DFT results

HISS predicts that the (100) surface plane of tetragonal Fr<sub>2</sub>AgAuCl<sub>6</sub> (I4/mmm, #139) (thickness t = 7.2 Å) (remark: doubtful: it includes the strain energy of another functional's geometry) has a surface formation energy of 0.1 J/m².